Crystal & Symmetry & Method & Shear modulus [GPa] & Young's modulus [GPa] & Poisson ratio & Density [g/cm³] & Hydrostatic bulk modulus [GPa] & Universal anisotropy index \\
\hline
HfZrAs2S2 & Imm2 & DFT-r2SCAN & 72.4 & 178 & 0.23 & 7.00 & 109 & 0.45 \\